With a collision-limit estimate on CCSD(T)//PBE0-D3(BJ) with Lindemann falloff, we obtain for the gas-phase reaction ZrCl4 → ZrCl3 + Cl (remark: not checked against measurements) a log10 of the upper-bound first-order rate constant (s⁻¹) at 300 °C under 100 Pa of N2 of -25.7.
With a collision-limit estimate on ωB97M(2)//PBE0-D3(BJ) with Lindemann falloff, we obtain for the gas-phase reaction Al(EtCp)Cl2 → Al(cyclo[C(CH2)CHCHCHCH])Cl2 + CH3 (remark: not checked against measurements) a log10 of the upper-bound first-order rate constant (s⁻¹) at 300 °C under 100 Pa of N2 of -12.2.